DFT results

monoclinic ZnFeSSe (Cm, monoclinic), +2.4% biaxial strain in the (001) plane by PBE -> longest distance from S to its first shell of neighbours 2.388 Å, strain normal to the (001) plane -1.591 %
orthorhombic SnS (Pnma, orthorhombic), -1.5% biaxial strain in the (100) plane by PBEsol -> longest distance from S to its first shell of neighbours 2.674 Å, strain normal to the (100) plane 0.937 %
orthorhombic MoW2NbS8 (Pmm2, orthorhombic) by PBE+D3(BJ) -> longest distance from S to its first shell of neighbours 2.451 Å
rhombohedral SnPbSTe (R3m, rhombohedral), -1.2% biaxial strain in the (11-20) plane by PBE (remark: doubtful) -> longest distance from S to its first shell of neighbours 3.054 Å